DFT results

compound, space group, system, theory, result
GeSi₂, Imm2, (001) plane strained biaxially by -0.8%, DFT (r2SCAN), volume 20.7 Å³ per atom
ordered In₀.₅Ga₀.₅N, Cm, uniaxial [010] strain of +1.5%, DFT (PBE), longest distance from Ga to its first shell of neighbours 2.043 Å; mean transverse strain -0.387 %
bismuth manganese sulfide BiMnS₃, C2/m, -, rev-vdW-DF2, largest spin moment on one atom 2.577 μB
RuCuGa₄ intermetallic, Pmmm, -, MACE-MPA-0 (machine-learned potential), bulk modulus 92 GPa